Simulation summary

DFT-PBEsol predicts that AuGa<sub>2</sub> (Fm-3m, #225) has a N(E) within ~0.2 eV of E<sub>F</sub> of 0.308 states/eV per atom and a mean Fermi velocity ⟨v<sub>F</sub>⟩ of 11.17 10⁵ m/s. DFT (LDA) predicts that Si-site Ga (10-fold site) in CoNiSi<sub>4</sub> (R-3m, #166) (1 in 16) has a lattice parameter a of 3.763 Å, a c-axis length of 18.44 Å, a ⟨d<sub>NN</sub>⟩ (dopant site, 10-fold coordination) of 2.527 Å and a per-atom volume change ΔV/V<sub>0</sub> of 0.874 %. HSE03 predicts that the (110) surface of TiPdSi (F-43m, #216) (10.3 Å film) (remark: doubtful: the step to a band edge, which was taken from another method's bands, may not hold here) has an ionization potential (IP) of 4.22 eV. DFT-PBE predicts that the (100) surface of TaPtSi<sub>2</sub> (Pmn2<sub>1</sub>, #31) (5.2 Å film) has a N(E) within ~0.2 eV of E<sub>F</sub> of 0.529 states/eV per atom. DFT-PBEsol gives the (11-20) surface of Y<sub>3</sub>Si<sub>2</sub>I (P-3m1, #164) (4.1 Å film) an ionization potential (IP) of 3.75 eV. r²SCAN+D3(BJ) predicts that YTaS<sub>6</sub> (Pm, #6) has an average distance between each S atom and its closest neighbour of 2.226 Å. DFT-PBE predicts that the neutral Cd vacancy in zinc blende CdO (32-atom cell) has an average displacement of first-nearest-neighbor atoms away from the defect site of 0.267 Å and a maximum displacement of a host atom from its unrelaxed position of 0.267 Å. DFT-PBEsol predicts that the (11-20) surface of CoCu (P-6m2, #187) (7.5 Å film) has a workfunction of 4.17 eV.